With r²SCAN ΔSCF on r²SCAN+rVV10 geometries, we obtain for a C atom (bonded to 2 H and 2 C) of intact adsorbed (3-aminopropyl)triethoxysilane on dried amorphous SiO2 surface with strained, exposed Si and a free OH density of 1.4 nm⁻² (at a coverage of 0.69/nm²) (remark: not checked against measurements; one small patch, and a learned potential made the glass; the surface is metastable, as it has a lower form) a core-level C 1s binding-energy shift (relative to C bonded to 2 H and 2 C in gaseous APTES) of 0.86 eV, an initial-state part of the C 1s shift (relative to C bonded to 2 H and 2 C in gaseous APTES) of 1.60 eV and a final-state (screening) part of the C 1s shift (relative to C bonded to 2 H and 2 C in gaseous APTES) of -0.74 eV.